First-principles data

Compound  Space group  System  Functional  Remark  Result
NiPdGe2(010) surface  Pmc21  18.0-Å-thick slab  r²SCAN  -  mean nearest-neighbour (NN) spacing 2.397 Å; extent of the slab's atomic coordinates along the surface normal 16.86 Å; minimum distance between any two atoms 2.345 Å
In  -  (001) surface slab, thickness of about 12 Å, with substitution of the outermost In by Ag  GGA-PBE  -  mean nearest-neighbour (NN) spacing 3.030 Å; distance between the outermost atomic planes 8.332 Å; minimum distance d_min from a substitution site to any atom in the rest of the slab 2.941 Å
Ga2SiTe  P3m1  (11-20) surface, 4.1 Å film  GGA-PBE  -  mean nearest-neighbour (NN) spacing 2.469 Å; extent of the slab's atomic coordinates along the surface normal 2.881 Å; minimum distance between any two atoms 2.401 Å
AlInPAs(11-20) surface  R3m  6.1-Å-thick slab  GGA-PBEsol  -  mean nearest-neighbour (NN) spacing 2.429 Å; extent of the slab's atomic coordinates along the surface normal 4.856 Å; minimum distance between any two atoms 2.329 Å
NbSSe  R3m  2D sheet, 4-layer stack  PBE+D3(BJ)  -  mean nearest-neighbour (NN) spacing 2.507 Å; distance between the outermost atomic planes 21.43 Å; average layer spacing d_avg 6.058 Å
Janus SnSSe  P3m1  sheet, 3 layers  PBE+D3(BJ)  -  mean nearest-neighbour (NN) spacing 2.639 Å; distance between the outermost atomic planes 14.93 Å; average layer spacing d_avg 5.925 Å
OsSbSe(010) surface  P21/c  9.5-Å-thick slab  GGA-PBEsol  -  mean nearest-neighbour (NN) spacing 2.469 Å; extent of the slab's atomic coordinates along the surface normal 8.155 Å; minimum distance between any two atoms 2.339 Å
CuCa2O3(001) surface  Immm  12.0-Å-thick slab  GGA-PBEsol  -  mean nearest-neighbour (NN) spacing 2.054 Å; extent of the slab's atomic coordinates along the surface normal 9.890 Å; minimum distance between any two atoms 1.891 Å
zinc-blende CuCl  F-43m  (110) surface, 17.3 Å film  GGA-PBE  doubtful: the cells may differ in a second way, such as a distortion that only some of them made, so their differences needn't come from the stated change  mean nearest-neighbour (NN) spacing 2.258 Å; extent of the slab's atomic coordinates along the surface normal 17.19 Å; minimum distance between any two atoms 2.230 Å
Au2La  -  (110) surface slab, thickness of about 8 Å, with substitution of the outermost Au by Zn  GGA-PBEsol  -  mean nearest-neighbour (NN) spacing 2.783 Å; distance between the outermost atomic planes 6.702 Å; minimum distance d_min from a substitution site to any atom in the rest of the slab 2.590 Å
MoWO6  Pm  2D sheet, 2-layer stack  rev-vdW-DF2  -  mean nearest-neighbour (NN) spacing 1.787 Å; distance between the outermost atomic planes 13.57 Å; average layer spacing d_avg 7.214 Å
Si3C2Ge  P3m1  (11-20) surface, 8.1 Å film  GGA-PBEsol  -  mean nearest-neighbour (NN) spacing 1.932 Å; extent of the slab's atomic coordinates along the surface normal 8.054 Å; minimum distance between any two atoms 1.363 Å
AlNi(10-11) surface  P6/mmm  7.6-Å-thick slab  DFT-LDA  -  mean nearest-neighbour (NN) spacing 2.347 Å; extent of the slab's atomic coordinates along the surface normal 7.505 Å; minimum distance between any two atoms 2.313 Å
YSc2N3(10-10) surface  P-3m1  5.6-Å-thick slab  GGA-PBEsol  -  mean nearest-neighbour (NN) spacing 2.021 Å; extent of the slab's atomic coordinates along the surface normal 4.151 Å; minimum distance between any two atoms 1.978 Å
δ-WN(11-20) surface  -  8.6-Å-thick slab  GGA-PBE  -  mean nearest-neighbour (NN) spacing 2.139 Å; extent of the slab's atomic coordinates along the surface normal 7.049 Å; minimum distance between any two atoms 2.099 Å
rocksalt BiSc(001) surface  Fm-3m  14.9-Å-thick slab  GGA-PBEsol  -  mean nearest-neighbour (NN) spacing 2.927 Å; extent of the slab's atomic coordinates along the surface normal 12.19 Å; minimum distance between any two atoms 2.865 Å
InSc5N6(100) surface  C2/m  4.8-Å-thick slab  r²SCAN  -  mean nearest-neighbour (NN) spacing 2.208 Å; extent of the slab's atomic coordinates along the surface normal 3.155 Å; minimum distance between any two atoms 2.195 Å
WC-type NbN  P-6m2  (11-20) surface, 4.4 Å film  GGA-PBE  -  mean nearest-neighbour (NN) spacing 2.112 Å; extent of the slab's atomic coordinates along the surface normal 2.775 Å; minimum distance between any two atoms 2.066 Å
Be(11-20) surface  P63/mmc  10.2-Å-thick slab  GGA-PBE  -  mean nearest-neighbour (NN) spacing 2.176 Å; extent of the slab's atomic coordinates along the surface normal 8.899 Å; minimum distance between any two atoms 2.160 Å
CoIrSi2(001) surface  P21  9.3-Å-thick slab  GGA-PBE  -  mean nearest-neighbour (NN) spacing 2.359 Å; extent of the slab's atomic coordinates along the surface normal 7.565 Å; minimum distance between any two atoms 2.301 Å
VNb3N4(11-20) surface  P-6m2  4.4-Å-thick slab  GGA-PBE  -  mean nearest-neighbour (NN) spacing 2.058 Å; extent of the slab's atomic coordinates along the surface normal 2.797 Å; minimum distance between any two atoms 1.963 Å
BeGeAs2(11-20) surface  P3m1  9.5-Å-thick slab  GGA-PBEsol  -  mean nearest-neighbour (NN) spacing 2.269 Å; extent of the slab's atomic coordinates along the surface normal 7.988 Å; minimum distance between any two atoms 2.170 Å
ZnCd2Te3(110) surface  Cmc21  4.4-Å-thick slab  GGA-PBEsol  -  mean nearest-neighbour (NN) spacing 2.631 Å; extent of the slab's atomic coordinates along the surface normal 3.519 Å; minimum distance between any two atoms 2.563 Å
trigonal Te(0001) surface  -  8.0-Å-thick slab  GGA-PBEsol  doubtful  mean nearest-neighbour (NN) spacing 2.902 Å; minimum distance between any two atoms 2.902 Å
AlSb  F-43m  (110) surface, 4.4 Å film  GGA-PBE  -  mean nearest-neighbour (NN) spacing 2.642 Å; extent of the slab's atomic coordinates along the surface normal 2.767 Å; minimum distance between any two atoms 2.642 Å
Ge3C(11-20) surface  P3m1  9.0-Å-thick slab  GGA-PBEsol  -  mean nearest-neighbour (NN) spacing 2.091 Å; extent of the slab's atomic coordinates along the surface normal 8.811 Å; minimum distance between any two atoms 1.901 Å
Ga2AsSb(11-20) surface  P3m1  8.4-Å-thick slab  GGA-PBE  -  mean nearest-neighbour (NN) spacing 2.514 Å; extent of the slab's atomic coordinates along the surface normal 7.189 Å; minimum distance between any two atoms 2.440 Å
AlBa2As  -  (010) surface slab, approximately 8 Å thick, indexed in the ordered unit cell, with In on the outermost Al sites  GGA-PBE  -  mean nearest-neighbour (NN) spacing 3.062 Å; distance between the outermost atomic planes 5.548 Å; minimum distance d_min from a substitution site to any atom in the rest of the slab 2.777 Å
HfPbS3(010) surface  Pnma  7.6-Å-thick slab  GGA-PBE  -  mean nearest-neighbour (NN) spacing 2.452 Å; extent of the slab's atomic coordinates along the surface normal 7.460 Å; minimum distance between any two atoms 2.363 Å
BiIn(001) surface  P4/nmm  9.8-Å-thick slab  GGA-PBEsol  -  mean nearest-neighbour (NN) spacing 3.048 Å; extent of the slab's atomic coordinates along the surface normal 8.535 Å; minimum distance between any two atoms 3.029 Å
Bi2Sn2Ni3(001) surface  C2/m  10.5-Å-thick slab  r²SCAN  -  mean nearest-neighbour (NN) spacing 2.571 Å; extent of the slab's atomic coordinates along the surface normal 8.309 Å; minimum distance between any two atoms 2.519 Å
ZrB12(001) surface  Fm-3m  7.4-Å-thick slab  GGA-PBEsol  -  mean nearest-neighbour (NN) spacing 1.744 Å; extent of the slab's atomic coordinates along the surface normal 6.090 Å; minimum distance between any two atoms 1.648 Å